First-principles data

Compound; System; Method; Remark; Result
clean TiN(100) surface; "reaction Ru(chd)(CO)3 → Ru(chd)(CO)2* + CO* (Ru(chd)(CO)3 = tricarbonyl(1,3-cyclohexadiene)ruthenium) at a full inhibitor layer of ethanol (bound by EtOH → C2H5O* + ½ H2; 6.7 per nm²), less one molecule per cell,, cell footprint 1.78 nm², gas pressure set to 10 Pa"; transition-state theory on optB88-vdW//r2SCAN+rVV10; "not checked against measurements; an unconfirmed saddle; with estimated vibrations"; "Ea(from adsorbed state, 250 °C) in the Arrhenius rate law 1.72 eV; log10 of the rate constant from the adsorbed state in s⁻¹ at 250 °C -5.2; log10 of the back-reaction rate constant in s⁻¹ at 250 °C 9.1; log10 of the forward turnover frequency in s⁻¹ at 250 °C, neglecting the reverse reaction -12.0"
clean (0001) facet of Ru; "reaction Hf(NMe2)4 → C8H23HfN4* + H* (by C-H scission; Hf(NMe2)4 = tetrakis(dimethylamido)hafnium) at a full inhibitor layer of 1,3-diisopropylimidazol-2-ylidene (bound by IiPr → C9H15N2* + ½ H2; 1.9 per nm²), cell footprint 1.57 nm², gas pressure set to 10 Pa"; transition-state theory on optB88-vdW//r2SCAN+rVV10; "not checked against measurements; with estimated vibrations"; "Ea(from adsorbed state, 250 °C) in the Arrhenius rate law 1.36 eV; log10 of the rate constant from the adsorbed state in s⁻¹ at 250 °C -4.5; log10 of the reactive sticking probability at 250 °C -15.6"